Simulation summary

monoclinic (P21/c) HfO2 with Al on 6.25% of the cation sites and Mo on 3.12% of the cation sites (stress-free, one quasi-random Hf29Al2MoO64 cell) was studied in r²SCAN+rVV10, where its effective coordination number around Al equals 5.2, its average bond length of Al equals 1.937 Å, its effective coordination number around Hf equals 6.6, its average bond length of Hf equals 2.118 Å, its effective coordination number around Mo equals 5.7 and its average bond length of Mo equals 1.935 Å.
Within r²SCAN+rVV10, zinc blende AlN with As on 4.17% of the anion sites (stress-free, Al48N46As2 cell) is found to have an effective coordination number around Al of 3.9, an average bond length of Al of 1.903 Å, an effective coordination number around N of 4.0, an average bond length of N of 1.900 Å, an effective coordination number around As of 4.0 and an average bond length of As of 2.254 Å.
Al0.67Sc0.33N, layered hexagonal, buckling suppressed by constraint, cation-site dopants Zn (2.08%) and Hf (2.08%) (stress-free, Al30Sc16HfZnN48 SQS supercell, one configuration) was studied in r²SCAN+rVV10, where its effective coordination number around Al equals 4.5, its average bond length of Al equals 1.976 Å, its effective coordination number around Sc equals 4.8, its average bond length of Sc equals 2.113 Å, its effective coordination number around Zn equals 4.3 and its average bond length of Zn equals 2.095 Å.
Within r²SCAN+rVV10, rock salt AlN with Be on 8.33% of the cation sites and Sn on 8.33% of the cation sites (stress-free, one quasi-random Al40Be4Sn4N48 cell) is found to have an effective coordination number around Al of 5.9, an average bond length of Al of 2.027 Å, an effective coordination number around Sn of 5.9, an average bond length of Sn of 2.117 Å, an effective coordination number around Be of 3.1 and an average bond length of Be of 1.773 Å.
AlN, layered hexagonal, buckling suppressed by constraint, cation-site dopants Sr (25%) and Ti (25%) (stress-free, Al24Sr12Ti12N48 SQS supercell, one configuration) was studied in r²SCAN+rVV10, where its effective coordination number around Al equals 3.9, its average bond length of Al equals 1.941 Å, its effective coordination number around Sr equals 4.7, its average bond length of Sr equals 2.432 Å, its effective coordination number around Ti equals 3.9 and its average bond length of Ti equals 1.965 Å.
Within r²SCAN+rVV10, zinc blende Al0.75Sc0.25N with Hf on 2.08% of the cation sites and C on 2.08% of the anion sites (stress-free, one quasi-random Al35Sc12HfCN47 cell) is found to have an effective coordination number around Al of 4.0, an average bond length of Al of 1.912 Å, an effective coordination number around Sc of 4.0, an average bond length of Sc of 2.067 Å, an effective coordination number around Hf of 4.0 and an average bond length of Hf of 2.044 Å.
Within r²SCAN+rVV10, rock salt Al0.75Sc0.25N with Zn on 8.33% of the cation sites and Zr on 8.33% of the cation sites (stress-free, one quasi-random Al28Sc12Zr4Zn4N48 cell) is found to have an effective coordination number around Al of 5.8, an average bond length of Al of 2.070 Å, an effective coordination number around Sc of 5.8, an average bond length of Sc of 2.173 Å, an effective coordination number around Zn of 5.7 and an average bond length of Zn of 2.191 Å.
polar o-ZrO2 co-doped on the cation sublattice with Al (6.25%) and W (3.12%) (stress-free, Zr29Al2WO64 SQS supercell, one configuration) was studied in r²SCAN+rVV10, where its effective coordination number around Al equals 5.4 and its average bond length of Al equals 1.946 Å.